PBE run on LiCuH2 (space group #123) finished: density ρ = 4.096 g cm⁻³, mean NN distance = 1.914 angstrom, a = 2.707 angstrom, unit-cell edge length c = 4.012 angstrom, H-site bond length averaged over the 6 nearest neighbours = 1.945 angstrom
HSE06 run on Ti2Si3C5 (space group #156), uniaxial strain ∥ [0001]: -1% (remark: doubtful: the step to a band edge, which was taken from another method's bands, may not hold here) finished: calculated bandgap = 2.02 eV
revPBE run on rock salt titanium(IV) carbide (space group #225) finished: average DOS within approximately ±0.2 eV of the Fermi level = 0.148 states/eV per atom
r2SCAN run on Na2Au (space group I4/mcm) finished: average DOS within approximately ±0.2 eV of the Fermi level = 0.279 states/eV per atom
GFN1-xTB (tight binding) run on GeSi2N4 (space group #6), -1.2% equibiaxial strain in (100) finished: electron band mass = 0.86 m0
PBEsol run on Cu2InAlO4 (space group #12), +1% equibiaxial strain in (010) finished: volume = 11.9 A^3/atom
PBE run on TiPt2SeTe5 (space group #156) finished: average DOS within approximately ±0.2 eV of the Fermi level = 0.399 states/eV per atom, near-EF spin polarization = 59.53 %, maximum atom-resolved spin moment = 0.596 μB
PET-OMat-S (machine-learned potential) run on SnGeSeTe (space group #160), shear strain of +1.12% between the [0001] and [1-100] directions finished: strain-induced change in total energy = 0.241 meV/atom, σ_shear = 0.238 GPa
rev-vdW-DF2 run on CdSiAsCl (space group #156), at 2 GPa finished: a = 4.092 angstrom, unit-cell edge length c = 13.46 angstrom, density ρ = 4.271 g cm⁻³, mean NN distance = 2.504 angstrom, d_min(Cl–first shell) = 2.369 angstrom, largest Cl–ligand distance in the first coordination shell = 2.748 angstrom
PBEsol run on Ti3C2Si (space group #194) finished: a = 3.042 angstrom, unit-cell edge length c = 17.58 angstrom, density ρ = 4.612 g cm⁻³, mean NN distance = 2.190 angstrom; vs observed: a = 3.067 Å, density = 4.51 g/cm³ (ceramic, bulk density, near fully dense, minor TiC and TiSi2, immersion)
PBE run on Ni3Cu (space group #166) finished: a = 2.502 angstrom, unit-cell edge length c = 24.62 angstrom, density ρ = 8.941 g cm⁻³, mean NN distance = 2.485 angstrom, min. NN distance for Ni = 2.480 angstrom
GFN1-xTB (tight binding) run on NbMoSe4 (space group #187) (remark: doubtful: it relaxed to a cell whose proportions differ from the given one's by over 8%) finished: average DOS within approximately ±0.2 eV of the Fermi level = 0.810 states/eV per atom
PBE+D3(BJ) run on ZrPtS4 (space group #13), at 1 GPa finished: volume = 19.5 A^3/atom
LDA run on AlCu (space group Pm-3m) finished: average DOS within approximately ±0.2 eV of the Fermi level = 0.303 states/eV per atom, relative energy vs. the C2/m polymorph = 85.74 meV/atom
PBEsol run on BaSrZn2O2S2 (space group #38), -2.25% equibiaxial strain in (001) finished: volume = 17.5 A^3/atom
mBJ run on scandium orthoaluminate (ScAlO3) (space group #8) (remark: doubtful) finished: directionally averaged hole effective mass (harmonic mean) = 3.760 m0